When the initial uptake of (1-ethyl-1,4-cyclohexadiene)(ethylbenzene)ruthenium after the inhibitor pyridine (100 Pa; a layer with a one-molecule gap in each cell wherever it stays) on bare TiN(100) versus amorphous SiO2 with 4.1 OH per nm² (precursor at 10 Pa) is calculated with transition-state theory on optB88-vdW//r2SCAN+rVV10 (no better than guessing on published processes) (remark: r2SCAN+rVV10 missed its lab check on sticking probabilities; first steps on ideal surfaces, not a film's selectivity; one patch of a glass that a learned potential made; the limits are for a further step that takes 1 s or no time; the reference surface relaxed to a lower form; the slab has a lower form; this approach missed its lab check on selectivity; uptake on SiO2 is rough; uptake on TiN(100) may be too low), the log₁₀ of uptake rate on TiN(100) over SiO2 (lower limit, 250 °C) is -40.1, the log₁₀ of uptake rate on TiN(100) over SiO2 (lower limit, 350 °C) is -34.5, the upper limit of log10 of the uptake rate on TiN(100) over that on SiO2 at 250 °C is -35.5 and the upper limit of log10 of the uptake rate on TiN(100) over that on SiO2 at 350 °C is -28.6.